Calculated properties

When TiTe5 (021) (Cmcm) is calculated with r²SCAN+D4, the workfunction is 4.6 eV.

We ran r2SCAN on the (110) surface of GdRh2 (Fd-3m) and found that its workfunction is 3.9 eV.

When Sc2Rh (001) (I4/mmm) is calculated with r2SCAN, the workfunction is 3.6 eV.

We ran r²SCAN+rVV10 on Mg3Ni2Ga9 (001) (Immm) (spin-paired calculation) and found that its workfunction is 4.0 eV.